DFT results

diamond cubic Si [Fd-3m], Ge on Si's site next to interstitial F, charge +1, atom: Ge with 4 Si at 2.36 to 2.40 Å, part of the defect by HSE06 ΔSCF on r²SCAN geometries (remark: such values missed their lab check; one k-point can split like atoms by about 0.3 eV) → Ge 2p binding energy minus that of germanium substituting for silicon in charge state 0 0.37 eV
hydroxylated monoclinic ZrO2(-111), with 4.5 bridging OH per nm², reaction O-H* + Hf(MeCp)2Me(OMe) → O-Hf(MeCp)2Me* + MeOH (Hf(MeCp)2Me(OMe) = methoxo(methyl)bis(methylcyclopentadienyl)hafnium), 1.33 nm² cell, gas at 10 Pa by transition-state theory on HSE06-D3(BJ)//r²SCAN+rVV10 (remark: r2SCAN+rVV10 missed its lab check on sticking probabilities; a lower path may exist; includes a rearrangement of the surface) → log10 of the net rate per site in s⁻¹ at 150 °C, for this reaction in the absence of competing ones 4.1, log10 of the net rate per site in s⁻¹ at 250 °C, for this reaction in the absence of competing ones 4.1, log10 of the net rate per site in s⁻¹ at 350 °C, for this reaction in the absence of competing ones 4.0, log10 of the net rate per site in s⁻¹ at 450 °C, for this reaction in the absence of competing ones 3.9
OH-terminated α-cristobalite SiO<sub>2</sub>(101) (4.9 single silanols/nm²), etch step (*O)3SiF + FNO(g) → (*O)2SiF2 + *ONO (FNO breaking the Si-O back bond), 1.63 nm² cell by transition-state theory on RPBE//r²SCAN+rVV10 (remark: r2SCAN+rVV10 missed its lab check on barriers; a lower path may exist) → log10 of the rate per vacant site in s⁻¹ for barrier crossing from the gas phase, 1 Torr and 25 °C -18.2, log10 of the rate per vacant site in s⁻¹ for barrier crossing from the gas phase, 1 Torr and 250 °C -10.1, log10 of the rate per vacant site in s⁻¹ for barrier crossing from the gas phase, 1 Torr and 600 °C -5.6, log10 k (k in s⁻¹) at 25 °C, starting from the adsorbed state -8.8
beta-Ga2O3 [C2/m], W on Ga's site, charge +2, spin 1/2, on the Ga site with 6 O at a mean 2.00 Å, about Cs symmetry, nucleus: Ga with 4 O at 1.82 to 1.89 Å, 3.38 Å from the atom with the most spin, mean of 2 alike by r²SCAN on HSE06 geometries (remark: the isotropic part lacks core polarization; in a test radical the isotropic part was over 25% off the all-electron value) → ⁶⁹Ga isotropic hyperfine coupling 93.2 MHz, dipolar hyperfine coupling T(⁶⁹Ga) (A∥ = A<sub>iso</sub> + 2T) 3.66 MHz
a-InGaZnO (In:Ga:Zn = 5:1:6), O atom (bonded to 1 In, 1 Ga and 2 Zn; 3.08 Å from the defect) at interstitial H (charge +1; as a hydroxyl; nearest metals Zn at 2.6 Å, Zn at 2.6 Å, In at 2.6 Å, Zn at 2.8 Å and Zn at 2.8 Å) by LAK on r²SCAN geometries (remark: such values missed their lab check; a learned potential made the glass; includes a lasting rearrangement of the glass) → ¹⁷O quadrupolar coupling constant C_Q -2.23 MHz
layered hexagonal Al<sub>0.75</sub>Sc<sub>0.25</sub>N alloyed with In (12.5% of the cation sublattice), flat layers imposed, stress-free, one quasi-random Al30Sc12In6N48 cell by r²SCAN (remark: not checked against measurements) → relative energy (wurtzite phase = 0) 166.4 meV per formula unit
titanium(III) nitride [Fm-3m], free-standing (111) slab, 1.1 nm thick,, 9 atomic layers, both faces Ti-terminated by PBEsol on rescaled r²SCAN geometries (remark: this method missed its lab check on elements' work functions) → workfunction ϕ 4.58 eV
gaseous CaMe2⁺, doublet, cation of: dimethylcalcium by ωB97X-D3(BJ) → Hirshfeld charge q(Ca) 1.08 e, least positive Hirshfeld charge on one methyl ligand -0.30 e, maximum Hirshfeld charge on a single methyl ligand 0.21 e, Hirshfeld atomic spin population of calcium 0.11, lowest spin population on any one methyl ligand from Hirshfeld analysis 0.03, highest spin population of a single coordinated methyl group from Hirshfeld analysis 0.86
the transition state of the gas-phase silylation Ga(C2H5)3 + Si2H6 → Ga(C2H5)2(SiH3) + SiH3CH2CH3, singlet path by ωB97X-D3(BJ) → imaginary-mode wavenumber (magnitude) 235 cm⁻¹, Ga–Si bond length (additional bond between the reactants) 2.46 Å, Ga-Si MBO (additional reactant–reactant bond) 0.40, q<sub>Hirshfeld</sub> (first reactant fragment) 0.03 e
gas-phase dissociation GaH(NMe2) → Ga(NMe2) + H by ωB97M-V//ωB97X-D3(BJ) (remark: not checked against measurements) → dissociation energy at 0 K 1.27 eV
bare (100) face of TiN vs. amorphous SiO<sub>2</sub> with 4.1 OH per nm², initial uptake of bis(cyclopentadienyl)ruthenium after the inhibitor acetic acid (100 Pa; a layer with a one-molecule gap in each cell wherever it stays), precursor at 10 Pa by transition-state theory on rev-vdW-DF2//r²SCAN+rVV10 (no better than guessing on published processes) (remark: this method missed its lab check on sticking probabilities; first steps on ideal surfaces, not a film's selectivity; one patch of a glass that a learned potential made; the slab has a lower form; this approach missed its lab check on selectivity; uptake on TiN(100) is rough) → base-10 logarithm of the TiN(100)-to-SiO<sub>2</sub> uptake rate ratio at 150 °C 13.1
Cu_6 adsorbed on the (2×1) O/W(110) surface with 0.50 ML O in triply coordinated sites, lowest form found, unreacted with the surface by RPBE (remark: the same calculation in r2SCAN+rVV10 missed its lab check; a larger cell may hold a lower, longer shape; rests on an intact structure that is metastable against reacting with the surface) → E<sub>b</sub>/n relative to isolated adatoms (positive = attractive) 0.05 eV, energy required to detach a single atom from the cluster onto the bare surface as an isolated adatom 0.03 eV, formation energy per atom with respect to bulk metal 0.66 eV, average energy per atom needed to remove all atoms of the cluster from the surface to vacuum as free atoms 2.38 eV, binding energy relative to separate adsorbed clusters of 3 and 3 atoms (positive if bound) -0.78 eV
AgSbTe2 [R-3m], r2SCAN structure by r²SCAN + SOC (remark: without dispersion, so weakly bound layers or chains may lie too far apart; the lattice has imaginary phonons at 295 K in one or more functionals) → Fermi velocity averaged over the Fermi surface 5.42 ×10⁵ m/s
polar orthorhombic (Pca21) Hf0.5Zr0.5O2 with Sr on 3.12% of the cation sites and compensating vacancies on 1.56% of the O sites, (111) film at 0% biaxial strain, one quasi-random Zr16Hf15SrO63 cell by r²SCAN+rVV10 → average Z*<sub>Born</sub>(Sr) 2.65 e, average Z*<sub>Born</sub>(Hf) 5.23 e, average Z*<sub>Born</sub>(Zr) 5.30 e, average Z*<sub>Born</sub>(O) -2.63 e
fluorinated monoclinic HfO<sub>2</sub>(001) at 7.6 bridging F per square nanometre, following adsorption of 0.9 HF per square nanometre, 1.05 nm² cell by HSE06//r²SCAN+rVV10 (remark: the starting surface has a lower form) → valence band maximum of the slab relative to vacuum -8.91 eV, absolute conduction band edge energy of the slab (vacuum scale) -2.97 eV
w-aluminium nitride, nickel interstitial, charge +2, 2 unpaired electrons, no free-carrier scattering, 1e20 defects/cm³, 300 K, relaxation-time approximation by PBEsol (partly with r²SCAN force constants) + T-matrix and Boltzmann transport (remark: the same calculation in r2SCAN missed its lab check on dopants that give free carriers; the defect's scattering is probably a little low; leaves out scattering by the defect's spin or reorientation) → frequency below which phonons carry 50% of the heat 3.2 THz, phonon mean free path ℓ at which the normalised accumulated κ is 50% 380 nm
zinc-blende gallium monoarsenide [F-43m], gallium-site strontium by HSE06 → shortest Sr–As bond length, q = 0 2.80 Å, Sr displacement from the ideal lattice site, charge state 0 1.02 Å, shortest Sr–As bond length, q = -1 2.82 Å, Sr displacement from the ideal lattice site, charge state -1 0.96 Å
F loss from adsorbed Mo(NH<sub>3</sub>)F to give Mo(NH<sub>3</sub>)* and F* on β-Mo<sub>2</sub>N(001) with Mo/N termination by RPBE//rev-vdW-DF2 → activation energy (E<sub>a</sub>) relative to the adsorbed reactant state 0.52 eV
surface reaction MoHO<sub>2</sub>Cl* + H* ⟶ MoO<sub>2</sub>Cl* + H<sub>2</sub>* on the Mo(110) slab by harmonic transition-state theory on RPBE//rev-vdW-DF2 → log₁₀(k<sub>1</sub>/s⁻¹), forward step, per site with θ = 1 for each adsorbed reactant, T = 200 °C -2.0, log₁₀(k<sub>1</sub>/s⁻¹), forward step, per site with θ = 1 for each adsorbed reactant, T = 300 °C 0.8, log₁₀(k<sub>1</sub>/s⁻¹), forward step, per site with θ = 1 for each adsorbed reactant, T = 400 °C 2.7, log₁₀(k_−1/s⁻¹), reverse step, per site with θ = 1 for each reacting adsorbate, T = 300 °C 8.4
Sn on Ga's site with added H near the interface of amorphous SiO2 on amorphous InGaZnO4, 0.2 Å into the amorphous InGaZnO4 from interface 1 by HISS (remark: one site in one model; not checked against measurements) → passivation reaction energy referenced to H<sub>2</sub> molecules, with the Fermi level at mid-gap of amorphous InGaZnO<sub>4</sub> (negative = exothermic) -1.90 eV
Al(CH<sub>3</sub>O)I<sub>2</sub>* dissociation to AlI<sub>2</sub>* + CH<sub>3</sub>O* on Al<sub>3</sub>Ta(110)-Al by harmonic transition-state theory on optB88-vdW//rev-vdW-DF2 (remark: the same calculation in rev-vdW-DF2 missed its lab check on barriers; a stray imaginary mode, so a lower structure may lie near) → 200 °C forward rate constant, log10(k/s⁻¹) 3.5, 300 °C forward rate constant, log10(k/s⁻¹) 5.2, 400 °C forward rate constant, log10(k/s⁻¹) 6.4, log₁₀(k_−1/s⁻¹), reverse step, per site with θ = 1 for each reacting adsorbate, T = 300 °C 11.3, log10 γ at 300 °C, γ = reaction probability per gas-surface collision 0.0
osmium [P6<sub>3</sub>/mmc], free-standing [2-1-10] NW (diameter 1.53 nm), 36 atoms per repeat, 300 K, current along the wire by RPBE on rescaled r²SCAN geometries (remark: not checked against measurements) → conductance in the ballistic limit 34.1 G₀, ballistic conductance per unit cross-sectional area 1.41 ×10¹⁵ S/m², per-area ballistic conductance ratio (G/A)/(G/A)_bulk 1.20, σ/σ<sub>bulk</sub> in the constant relaxation time approximation with τ = τ<sub>bulk</sub> 0.812
gas-phase ion-pair formation e⁻ + AlH(NMe2) → Al(NMe2)⁺ + H⁻ + e⁻ by B2GP-PLYP-D3(BJ)//ωB97X-D3(BJ) (remark: not checked against measurements) → thermochemical onset at 0 K 9.02 eV
amorphous indium zinc oxide with an atomic In:Zn ratio of 1:2, Zn atom (bonded to 4 O at 1.94 to 2.04 Å), defect-free, quenched sample 1 by HSE06 on r²SCAN geometries (remark: such values missed their lab check; a learned potential made the glass) → ⁶⁷Zn NQCC (C_Q) 29.1 MHz